First-principles data

At the RPBE//rev-vdW-DF2 level, dissociation of adsorbed MoO$_{2}$Br$_{2}$ into MoO$_{2}$Br* and Br* on Si-terminated MoSi$_{2}$(112) (tetragonal phase) bearing 4.0 N(CH$_{3}$)$_{2}$ per nm² (A = 1.24 nm²) (remark: the saddle has no imaginary mode on a rigid slab; the surface itself rearranges; any barrier to entering the layer is left out) shows an E$_{TS}$ relative to the gas-phase reactant of 0.47 eV.

At the r2SCAN+rVV10//rev-vdW-DF2 level, the reaction Al(CH3)2Cl* → Al(CH3)Cl* + CH3* on Al-terminated γ-TiAl(110) precovered with 6.6 I per nm² (A = 1.37 nm²) (remark: the same calculation in rev-vdW-DF2 missed its lab check on clean surfaces' barriers; the saddle has no imaginary mode on a rigid slab; the surface itself rearranges; the layer rearranges into a higher form than its reference, and a lower one may exist; may include a further rebuilding of the surface; the slab's lower magnetic state isn't used) shows an E$_{TS}$ relative to the gas-phase reactant of 0.83 eV.

At the r2SCAN+rVV10//rev-vdW-DF2 level, IrF$_{6}$* → IrF$_{5}$* + F* on Ir(211) precovered with 7.3 O/nm² (A = 1.09 nm²) (remark: the same calculation in rev-vdW-DF2 missed its lab check on clean surfaces' barriers; the layer rearranges into a higher form than its reference, and a lower one may exist; any barrier to entering the layer is left out) shows an E$_{TS}$ relative to the gas-phase reactant of -1.37 eV.

At the r2SCAN+rVV10//rev-vdW-DF2 level, the surface reaction SiH$_{3}$N(CH$_{3}$)$_{2}$_ad → SiH$_{2}$N(CH$_{3}$)$_{2}$_ad + H_ad on Si-terminated TaSi$_{2}$(10-12) in the presence of 15.7 coadsorbed F per nm² (A = 1.53 nm²) (remark: the same calculation in rev-vdW-DF2 missed its lab check on clean surfaces' barriers; the layer has a lower arrangement that the search missed; the barrier may be too high, as the path starts above the reactants' lowest state; the surface itself rearranges; counts from the reactant's rearranged layer; the top may be too high, as its layer is in a higher form than the reactant's; the search may have missed a lower arrangement of the layer; may include a further rebuilding of the surface; any barrier to entering the layer is left out) shows an E$_{TS}$ relative to the gas-phase reactant of 0.06 eV.

According to r2SCAN+rVV10//rev-vdW-DF2, the reaction HI* → H* + I* on Rh(111) precovered with 9.9 CO per nm² (1.01 nm² cell) (remark: the same calculation in rev-vdW-DF2 missed its lab check on clean surfaces' barriers; any barrier to entering the layer is left out; the slab's lower magnetic state isn't used) has an E$_{TS}$ relative to the gas-phase reactant of -0.19 eV.

At the rev-vdW-DF2 level, SiHI$_{3}$* dissociation to SiI$_{3}$* + H* over Si-terminated HfSi(210) (lattice constants b < c < a) (remark: this method missed its lab check; it probably has a faster way to split; only an estimate, as no saddle converged; further bonds break past the saddle) shows an E$_{TS}$ relative to the gas-phase reactant of -1.64 eV.

According to optB88-vdW//rev-vdW-DF2, *N$_{2}$H$_{4}$ → *NH$_{2}$NH + *H on C$_{6}$H$_{6}$*-precovered Mo(110), 1.1 C$_{6}$H$_{6}$* nm⁻² (A = 1.75 nm²) (remark: the same calculation in rev-vdW-DF2 missed its lab check on clean surfaces' barriers; any barrier to entering the layer is left out) has an E$_{TS}$ relative to the gas-phase reactant of -0.99 eV.

At the RPBE//rev-vdW-DF2 level, *(CH$_{3}$)$_{3}$CNH$_{2}$ → *CH$_{3}$C(CH$_{2}$)(CH$_{3}$)NH$_{2}$ + *H on CH$_{2}$CHCHCH$_{2}$*-precovered Ru(0001), 2.0 CH$_{2}$CHCHCH$_{2}$* nm⁻² (A = 1.02 nm²) (remark: any barrier to entering the layer is left out) shows an E$_{TS}$ relative to the gas-phase reactant of 1.31 eV.

According to r2SCAN+rVV10//rev-vdW-DF2, the dissociation of adsorbed WCl$_{6}$ into adsorbed WCl$_{5}$ and Cl on W-covered, Si-terminated tetragonal WSi$_{2}$(112) (18.5 W nm⁻²) (A = 1.24 nm²) (remark: the same calculation in rev-vdW-DF2 missed its lab check on clean surfaces' barriers; the layer is metastable; only an estimate, as no saddle converged) has an E$_{TS}$ relative to the gas-phase reactant of -6.48 eV.

At the RPBE//rev-vdW-DF2 level, the reaction Co(acac)2* → Co(CH3C(O)CHC(CH2)O)(acac)* + H* on Si-terminated CoSi2(111) precovered with 8.1 H per nm² (1.49 nm² cell, acac: acetylacetonate) (remark: the layer has a lower arrangement that the search missed) shows an E$_{TS}$ relative to the gas-phase reactant of 1.26 eV and a change in transition-state energy from the clean surface, with both energies relative to the gas of 0.22 eV.

At the rev-vdW-DF2 level, the surface reaction SiH$_{3}$CH$_{3}$_ad → SiH$_{2}$CH$_{3}$_ad + H_ad on Si-terminated Mo$_{3}$Si(110) in the presence of 11.1 coadsorbed C per nm² (A = 1.35 nm²) (remark: this method missed its lab check on clean surfaces' barriers; the layer has a lower arrangement that the search missed; the surface itself rearranges; counts from the reactant's rearranged layer; may include a further rebuilding of the surface; any barrier to entering the layer is left out) shows an E$_{TS}$ relative to the gas-phase reactant of 0.09 eV.

At the r2SCAN+rVV10//rev-vdW-DF2 level, the reaction Ru(chd)(CO)3* → Ru(cyclo[CH2CHCHCHCHCH])(CO)3* + H* on Al-terminated RuAl(100) precovered with 16.1 H per nm² (1.61 nm² cell, chd: 1,3-cyclohexadiene) (remark: the same calculation in rev-vdW-DF2 missed its lab check on clean surfaces' barriers; any barrier to entering the layer is left out) shows an E$_{TS}$ relative to the gas-phase reactant of -1.08 eV.